{"compound": "monoclinic K2O4TmY", "space_group": "No. 10", "method": "r²SCAN", "electron DOS mass mde [m_e]": 0.95, "effective conduction band density of states (300 K) [cm⁻³]": 2.3e+19, "energy offset of the second conduction band from the first [eV]": 0.05, "hole effective mass [m_e]": 2.1, "density-of-states mass md* for holes [m_e]": 4.3, "effective valence band density of states (300 K) [cm⁻³]": 2.3e+20}
{"compound": "Cr5O8", "space_group": "C2/m", "method": "r2SCAN+U", "calculated VBM–CBM gap [eV]": 0.0}